Calculated properties

Formula & Space group & Theory & Remark & Total magnetic moment per atom [μ_B/atom] \\
\hline
CuIrZr$_2$ & Fm$\bar{3}$m & r²SCAN & - & 0.00 \\
V$_2$LiF$_6$ & P321 & r2SCAN+U & - & 0.56 \\
Ni$_3$ScB$_2$ & P6/mmm & r²SCAN & - & 0.00 \\
AuNa$_2$CsS$_2$ & C2/c & HSE06 & - & 0.00 \\
ScRbO$_2$ & P$\bar{3}$m1 & HSE06 & - & 0.00 \\
Be$_2$Os$_2$La & I4/mmm & r2SCAN+rVV10 & - & 0.00 \\
RbCuHfS3 & Cmcm & r²SCAN & - & 0.00 \\
BaSrAl8Te14 & C2 & r2SCAN+rVV10 & - & 0.00 \\
MnF$_3$ & R$\bar{3}$ & PBE+U & - & 1.00 \\
LaAlGe & P-6m2 & r²SCAN & - & 0.00 \\
CrLiF$_5$ & P2$_1$/c & r2SCAN+U & the magnetic order is undecided & 0.29 \\
AlBe$_4$Cr & P3m1 & PBEsol & - & 0.15 \\